{"compound": "Li diffusion along the Σ5 (310)[001] symmetric tilt grain boundary in fcc Rh", "method": "PBEsol", "remark": "the same calculation in r2SCAN missed its lab check", "energy of the substitutional Li above the most stable state of Li there [eV]": 0.00, "energy of the pair of substitutional Li and a vacancy on Rh sites above the most stable state of Li there [eV]": 1.38, "energy of the Li interstitial or interstitialcy above the most stable state of Li there [eV]": 0.32}